| Compound | System | Functional | Remark | Result |
|---|---|---|---|---|
| HfSiO4 glass | silver at an interstitial site, mean over sites | HSE06 | this method failed its lab check; a learned potential made the glass; only 3 of 6 sites gave a value | effective Hubbard U in charge state +1 4.19 eV |
| Al2O3 glass | chromium-for-aluminum substitution, mean over sites | HSE06 | this method failed its lab check; a learned potential made the glass; only 1 of 6 sites gave a value | effective Hubbard U in charge state +2 1.06 eV |
| SiN1.333 glass | carbon at an interstitial site, mean over sites | HSE06 | this method failed its lab check in oxides; a learned potential made the glass; only 2 of 6 sites gave a value | effective Hubbard U in charge state 0 1.99 eV; effective Hubbard U in charge state -2 0.13 eV |
| Al3NO3 glass | copper at an interstitial site, mean over sites | HSE06 | this method failed its lab check in oxides; a learned potential made the glass | effective Hubbard U in charge state +1 2.76 eV; effective Hubbard U in charge state 0 -0.37 eV |
| AlN glass | ruthenium-for-aluminum substitution, mean over sites | HSE06 | this method failed its lab check in oxides; a learned potential made the glass | effective Hubbard U in charge state +1 1.11 eV; effective Hubbard U in charge state 0 0.91 eV |
| amorphous Hf2Si2O5N2 | Ru on Hf's site, mean over sites | HSE06 | this method failed its lab check in oxides; a learned potential made the glass; only 1 of 6 sites gave a value | effective Hubbard U in charge state +1 0.84 eV |
| GeO2 glass | carbon at an interstitial site, mean over sites | HSE06 | this method failed its lab check; a learned potential made the glass; only 3 of 6 sites gave a value | effective Hubbard U in charge state +1 -1.18 eV; effective Hubbard U in charge state -1 0.06 eV |
| amorphous Si4O5N2 | C on N's site, mean over sites | HSE06 | this method failed its lab check in oxides; a learned potential made the glass; HSE06 spreads holes too much in silica; only 2 of 6 sites gave a value | effective Hubbard U in charge state +1 0.36 eV |
| amorphous ZrO2 | Cr on Zr's site, mean over sites | HSE06 | this method failed its lab check; a learned potential made the glass | effective Hubbard U in charge state -1 1.98 eV |
| Si2N2O glass | carbon-for-nitrogen substitution, mean over sites | HSE06 | this method failed its lab check in oxides; a learned potential made the glass | effective Hubbard U in charge state +1 1.34 eV; effective Hubbard U in charge state 0 1.35 eV |
| Al2MgO4 glass | chromium-for-magnesium substitution, mean over sites | HSE06 | this method failed its lab check; a learned potential made the glass | effective Hubbard U in charge state +2 1.45 eV; effective Hubbard U in charge state +1 1.87 eV; effective Hubbard U in charge state 0 2.56 eV |
| LaAlO3 glass | selenium-for-aluminum substitution, mean over sites | HSE06 | this method failed its lab check; a learned potential made the glass; only 2 of 6 sites gave a value | effective Hubbard U in charge state +2 -1.01 eV; effective Hubbard U in charge state +1 3.09 eV |
| ZnSnO3 glass | manganese-for-tin substitution, mean over sites | HSE06 | this method failed its lab check; a learned potential made the glass; only 3 of 6 sites gave a value | effective Hubbard U in charge state 0 0.81 eV |
| InGaZnO4 glass | molybdenum-for-indium substitution, mean over sites | HSE06 | this method failed its lab check; a learned potential made the glass; only 1 of 6 sites gave a value | effective Hubbard U in charge state 0 0.73 eV |
| La2Si2O7 glass | platinum at an interstitial site, mean over sites | HSE06 | this method failed its lab check; a learned potential made the glass; only 2 of 6 sites gave a value | effective Hubbard U in charge state +3 -1.02 eV |